Calculated properties

DFT-HSE06 predicts that Ga4Al3P2As5 (space group Imm2) has a calculated smallest direct gap of 2.091 eV. r²SCAN-L predicts that Zr4GeCdC2 (space group P-6m2) (remark: doubtful: it includes the strain energy of another functional's geometry) has a formation energy of -0.75 eV per atom. DFT-r2SCAN predicts that Mg4Rh8Al3Si (space group Pm-3m) has a calculated band gap of 0.00 eV. PET-OMAD-S (machine-learned potential) predicts that Y2WMoSi2C (space group Cm) (remark: without LO-TO splitting) has a highest zone-center phonon frequency of 751 cm⁻¹. N12 gives Y2Pt3PdZn2 (space group P3m1) a formation energy of -0.85 eV per atom. MACE-MPA-0 (machine-learned potential) gives ordered Hf0.25Zr0.25Ti0.5NbGe (space group Amm2) (+2% strain applied along the [100] axis) an energy relative to the unstrained cell of 5.523 meV/atom and a uniaxial stress, positive in tension of 4.797 GPa. v2-sregTM predicts that LaMnOTe2 (space group C2/m) has a density of states within about 0.2 eV of the Fermi level of 0.212 states/eV per atom, a spin polarisation near the Fermi level of 74.04 % and a largest spin moment on one atom of 4.087 μB. DFT-r2SCAN gives Cu2PbSe2Te (space group Imm2) a volume of 26.0 Å³ per atom. r²SCANh predicts that ilmenite-type CuVO3 (space group R-3) (+4.5% strain applied along the [0001] axis) has a calculated smallest direct gap of 1.364 eV. DFT (LDA) predicts that LiLuNiPb (space group F-43m) (+1.5% biaxial strain in the (001) plane, other dimensions held) has a calculated smallest direct gap of 0.750 eV. PET-MAD-S 1.6 (machine-learned potential) gives CaCuSb (space group P63/mmc) a formation energy of -0.79 eV per atom. r²SCAN+rVV10 predicts that C12H12N2S2 (space group P-1) (pressurized to 3 GPa) has a calculated smallest direct gap of 2.541 eV.